Simulation summary

rev-vdW-DF2//r2SCAN+rVV10 gives the reaction O-H* + Ge2H6 → O-GeH3* + GeH4 on amorphous SiO2 surface with an OH density of 4.1 nm⁻² (1.45 nm² cell) (remark: r2SCAN+rVV10 missed its lab check on barriers; one patch of a glass that a learned potential made; the slab has a lower form) a barrier height measured from the adsorbed state of 2.01 eV and a TS energy relative to separated reactants of 1.48 eV.

r2SCAN+rVV10 predicts that the etch step (*Si)SiH2Cl + H2O(g) → *SiH + SiH2Cl(OH)(g) (H2O breaking the last Si-Si back bond) on (111) surface of silicon with one H atop every top-layer Si atom (1.15 nm² cell) (remark: this method missed its lab check on barriers) has a barrier height measured from the adsorbed state of 1.31 eV, a TS energy relative to separated reactants of 1.10 eV, a reverse barrier from the adsorbed products of 1.98 eV and an overall energy barrier, desorption included (largest energy rise from any state to any later state) of 1.31 eV.

r2SCAN+rVV10 predicts that the etch step (*Ge)2(*SiH)GeF + HF(g) + H2O(g) → (*Ge)2GeF2 + *SiH2 + H2O(g) (HF breaking the Ge-Si dimer bond, with H2O as the proton's relay) on Si0.5Ge0.5(100)-(2×1), with one H on each dimer atom (1.22 nm² cell) (remark: this method missed its lab check on barriers; one random arrangement of the alloy) has a barrier height measured from the adsorbed state of 1.48 eV, a TS energy relative to separated reactants of 0.48 eV and a reverse barrier from the adsorbed products of 1.63 eV.